Computed values

Y(V) in tetragonal scheelite BVO (25% Y) was studied in HSE06 (remark: doubtful: two programs disagree under PBEsol), where its c-axis length equals 11.87 Å. Within HSE06, the (11-20) surface of YInSe2 in R3m (6.1 Å film) is found to have an ionization potential of 4.69 eV. Ca4YSe5 in I4/mmm was studied in HSE06 (remark: doubtful: it includes the strain energy of another functional's geometry), where its enthalpy of formation equals -2.15 eV atom⁻¹. MgPd2Cu in Fm-3m was studied in MACE-MPA-0 (machine-learned potential), where its cell volume per atom equals 14.7 Å³ per atom. Within HSE06, AgBiF4 (110) in I4_1md (10.8 Å film) is found to have a calculated band-gap energy of 4.69 eV. Ge(Al) in AlCoCuNi in F-43m (1 in 8) was studied in TM, where its electronic DOS in a window of about ±0.4 eV centered on the Fermi energy equals 0.814 states/eV per atom. scandium niobate (110) in C2/m (11.1 Å film) was studied in LDA, where its electron affinity χ equals 3.86 eV. A sheet of NbSnS2Se2 in C2/m (1 layer) was studied in SCAN+rVV10, where its energy of cleavage equals 0.27 J m-2. Mg(Cu) in CuS4SrTa in P2_1/m (1 in 4) was studied in HSE06, where its calculated largest eigenvalue gap in the neighborhood of the Fermi level equals 1.986 eV, its calculated highest occupied to lowest unoccupied eigenvalue gap equals 0.906 eV, its M_tot per cell equals 1 μ_B and its largest local spin magnetic moment μ_spin equals 0.469 μ_B. Within PBEsol, Si substituting for Al (site 5 of 8) in Al2PAs in P3m1 (1 in 32) (remark: doubtful: the moment doesn't fit the electron count, so bands are partly filled on this k-mesh) is found to have a M_tot per cell of 0.776 μ_B and a largest local spin magnetic moment μ_spin of 0.096 μ_B. Within HSE06, P(C) in CInSc3 in R-3m (1 in 7) is found to have a substitutional energy of -0.34 eV. CaGeIr2Si in I4mm was studied in MS1, where its electronic DOS in a window of about ±0.4 eV centered on the Fermi energy equals 0.288 states/eV per atom. Within PBEsol, the (110) surface of Sc3BC3 in P4/mmm (9.3 Å film) is found to have a work function φ of 3.85 eV. F(i)[0] in CdMg6O8Zn in C2/m (32-atom cell, from the pure elements) was studied in HSE06, where its E_form equals 0.87 eV. Ca2N3V in Cmc2_1 was studied in r2SCAN, where its calculated largest eigenvalue gap in the neighborhood of the Fermi level equals 2.112 eV and its calculated highest occupied to lowest unoccupied eigenvalue gap equals 2.112 eV. Within HSE06, Ni(Pd) in Cu4Pd in C2/m (1 in 6) is found to have an electronic DOS in a window of about ±0.4 eV centered on the Fermi energy of 0.247 states/eV per atom. Within r2SCAN, Pd(Ni) (site 3 of 3) in Ni3O6Pt in R3 (1 in 12) (remark: doubtful) is found to have a substitutional energy of 1.85 eV. V(Zr)[0] (site 1 of 3) in Al12NbZr3 in P4mm (64-atom cell, from the pure elements) was studied in rev-vdW-DF2 (remark: doubtful: it includes the strain energy of another functional's geometry), where its E_form equals 2.52 eV. V(Y)[0] in N2OTaY in Pmc2_1 (40-atom cell, from the pure elements) was studied in TM (remark: doubtful: it includes the strain energy of another functional's geometry), where its E_form equals 9.69 eV. LiO3Ru (001) in Pnma (5.0 Å film) was studied in PBEsol, where its calculated band-gap energy equals 0.00 eV. Within r2SCAN, NOSc2 (001) in C2/c (8.9 Å film) is found to have a ⟨dNN⟩ of 2.158 Å, an extent of the slab's atomic coordinates along the surface normal of 6.728 Å and a minimum distance between any two atoms of 2.104 Å. Within HISS, the (110) surface of TaO in Pm-3m (9.9 Å film) is found to have a calculated band-gap energy of 0.00 eV. A (110) film of GeS4Sc5 (about 12 Å thick ({210} on the underlying cubic axes), with In for the outermost Sc) was studied in mBEEF, where its work function φ equals 4.47 eV. Within r²SCAN+D3(BJ), MoS8Ta2W in P-6m2 is found to have a lattice constant a of 3.246 Å and a c-axis length of 24.55 Å. Within r2SCAN, CoF6Os (11-20) in R-3 (5.2 Å film) (remark: doubtful: the reference from which the result counts may be unsound) is found to have a surface energy γ of 0.83 J m-2. F6MoZn (11-20) in R-3 (10.4 Å film) was studied in PBEsol, where its largest local spin magnetic moment μ_spin equals 1.386 μ_B. Within PBEsol, GeHfTe (100) in P4/nmm (5.8 Å film) is found to have a work function φ of 4.41 eV. Within HSEsol, the (11-20) surface of ZnMoN2 in P63mc (4.3 Å film) is found to have an electron affinity χ of 4.54 eV. The (11-20) surface of IrB3 in P-6m2 (5.8 Å film) was studied in PET-OMAD-S (machine-learned potential), where its surface energy γ equals 2.23 J m-2. Within PBEsol, GaMg3 in R-3m is found to have an electronic DOS in a window of about ±0.4 eV centered on the Fermi energy of 0.374 states/eV per atom. CoNiTiZn (110) in F-43m (8.1 Å film) was studied in PBEsol, where its electronic DOS in a window of about ±0.2 eV centered on the Fermi energy equals 0.702 states/eV per atom. Within HSE06, V(O)[0] (next to 5 Cd and 1 Zn) in Cd3O4Zn in Cmmm (32-atom cell, from the pure elements) (remark: doubtful: it includes the strain energy of another functional's geometry) is found to have an E_form of 3.02 eV.